Cu (Fm-3m), Cl_Cu–P_Cu defect pair, supercell size: 108 sites by DFT-r2SCAN (remark: not checked against measurements; the two sharing one site, which wasn't tried, may be lower; only an order of magnitude, with no vibrational entropy) → equilibrium log₁₀[c_pair/(c_1 c_2)] in dilute solution at 100 °C (c_1 and c_2 for unpaired atoms, all concentrations per host atom) 4.1, equilibrium log₁₀[c_pair/(c_1 c_2)] in dilute solution at 400 °C (c_1 and c_2 for unpaired atoms, all concentrations per host atom) 2.8